DFT results

[DFT-r2SCAN] substitutional Cl on the O site in amorphous In-Ga-O (In:Ga = 2:1), charge +1, as a chloride ion, with Cl bonded to In at 2.47 Å, In at 2.61 Å, In at 2.61 Å (remark: a learned potential made the glass): wavenumber of the highest harmonic normal mode of the defect in a frozen host = 281 1/cm, net charge on that Cl (Bader partitioning) = -0.63 e
[DFT-r2SCAN] substitutional F on the O site in amorphous In-Ga-O (In:Ga = 1:5), total charge +1, fluoride configuration, F bonded 1.97 Å from one Ga and 2.08 Å from another (remark: a learned potential made the glass): wavenumber of the highest harmonic normal mode of the defect in a frozen host = 410 1/cm, net charge on that F (Bader partitioning) = -0.81 e